Computed values

crystal & space group & case & theory & remark & ΔH_f [eV per atom] & experiment \\
\hline
Sn₂Cu₃Ni₃ & Pm & - & rSCAN & doubtful: it includes the strain energy of another functional's geometry & -0.06 & - \\
In₄Cu & I4/mmm & - & PBE & - & 0.06 & - \\
CrNa₂OF₄ & Cmcm & - & PBE+U & - & -2.76 & - \\
Al₂LaYO₆ & P3̄m1 & - & PBE & - & -3.16 & - \\
Ta₂O₅ & Cmmm & - & PBE & - & -2.84 & Ta2O5 (β): formation enthalpy = -489 kcal/mol (powder, 298.15 K, combustion bomb calorimetry) \\
Ba2SrTeO6 & R-3 & - & PBEsol & - & -2.46 & - \\
AlGa₂PAs₂ & P3m1 & - & PET-MAD-S 1.6 (machine-learned potential) & - & -0.53 & - \\
4H-SiC & P6₃mc & initialized in form 1 of P63mc & PBE & doubtful: it includes the strain energy of another functional's geometry & -0.24 & formation enthalpy = -66.6 kJ/mol (4H) \\
Fe₂CeCaO₆ & R32 & - & PBE & doubtful: it includes the strain energy of another functional's geometry & -2.22 & - \\
ScAlO3 & P63/mmc & - & LDA & - & -3.65 & - \\
KScHf2O6 & Amm2 & - & revPBE & - & -2.98 & - \\
Pb2RuNbO6 & P4/mmm & - & r2SCAN & doubtful: it includes the strain energy of another functional's geometry & -1.79 & - \\
Ga₄PN₃ & P4̄3m & - & PBE & - & -0.25 & - \\
TaHfC₂ & P4/mmm & - & PBE & - & -0.85 & - \\
Ti3S2Se2Te2 & C2/m & - & PET-MAD-S 1.6 (machine-learned potential) & doubtful: it includes the strain energy of another functional's geometry & -1.23 & - \\
Pb₂CaSrO₆ & P4/mmm & - & MACE-MPA-0 (machine-learned potential) & - & -1.69 & - \\
Nb₂LiAgO₆ & R3 & - & BLYP & - & -2.47 & - \\
WSSe & - & nanosheet & MACE-MPA-0 (machine-learned potential) & - & -0.69 & - \\
NbZrBa₂O₆ & Fm3̄m & - & r2SCAN & - & -3.34 & - \\
AgPd2AuSb2 & P3m1 & - & LDA & doubtful: it includes the strain energy of another functional's geometry & -0.09 & - \\
TiSi2-type TiGe₂ & - & - & MACE-MPA-0 (machine-learned potential) & - & -0.43 & - \\
HfZr₂SiO₈ & I4̄ & - & MACE-MPA-0+D3(BJ) (machine-learned potential) & - & -3.47 & - \\
TiTaPb₂O₆ & Fm3̄m & - & PBEsol & - & -2.30 & - \\
Mg2CdZnS4 & P4mm & - & PBE & - & -0.93 & - \\